DFT results

| Compound | Space group | Case | Method | Result |
|---|---|---|---|---|
| Ca2SnO4 | Pbam | temperature: 300 | Boltzmann equation in the hybrid HSE06 | mean phonon thermal conductivity at 300 K from Boltzmann transport with the HSE06 hybrid functional 10.68 W/(m K); LTC in the most thermally resistive direction at 300 K from the phonon Boltzmann equation at the HSE06 level 7.95 W/(m K); ratio of largest to smallest principal lattice thermal conductivity at 300 K from the phonon Boltzmann equation at the HSE06 level 2.00; average fractional linewidth Γ/ω at T = 300 K from the HSE06 phonon BTE 1.57 %; proportion of lattice thermal conductivity due to interband phonon tunnelling at 300 K (Boltzmann transport, HSE06) 3.75 % |
| V2Mn3Al | P-3m1 | - | DFT-r2SCAN | spectral width of the hyperbolic region 0.00 eV; C* 2; CIE 1976 lightness (L*) 77; a* -1; CIELAB b* 2; lowest plasma energy ħω_p over all polarisations 3.91 eV |